compound & space group & system & functional & remark & ordinary weak-field Hall coefficient at 295 K (negative if electron-like) (field along a) [×10⁻¹⁰ m³/C] & ordinary weak-field Hall coefficient at 295 K (negative if electron-like) (field along b) [×10⁻¹⁰ m³/C] & ordinary weak-field Hall coefficient at 295 K (negative if electron-like) (field along c) [×10⁻¹⁰ m³/C] & ordinary weak-field Hall coefficient at 295 K (negative if electron-like) (averaged over directions) [×10⁻¹⁰ m³/C] & phonon-limited Hall mobility at 295 K (from the means over directions) [cm²/(V s)] \\
\hline
YPd & Cmcm, #63 & axes a < c < b & r2SCAN + Boltzmann transport with electron-phonon scattering & this method missed its lab check on Hall coefficients for a constant mean free path; so anisotropic that a polycrystal's value can lie far from the mean; the functionals disagree on the Hall coefficient's sign & -0.752 & 0.426 & -1.05 & -0.458 & 3.0 \\